Computed values

Q: What does DFT (r2SCAN) give for B<sub>i</sub> in IrO<sub>2</sub> (P4<sub>2</sub>/mnm) (B at its preferred site, with 4 O in its coordination shell)?
A: The energy quantum of the softest of the three localised boron vibrations with the host held fixed is 89 meV, the B vibrational energy ħω (middle of three modes, frozen host lattice) is 101 meV and the highest B vibrational frequency ħω in the rigid-lattice approximation is 101 meV.

Q: What does DFT (r2SCAN) give for B<sub>i</sub> in Si<sub>3</sub>Ti<sub>5</sub> (P6<sub>3</sub>/mcm) (B at its preferred site, with 6 Ti in its coordination shell)?
A: The energy quantum of the softest of the three localised boron vibrations with the host held fixed is 66 meV, the B vibrational energy ħω (middle of three modes, frozen host lattice) is 68 meV and the highest B vibrational frequency ħω in the rigid-lattice approximation is 68 meV.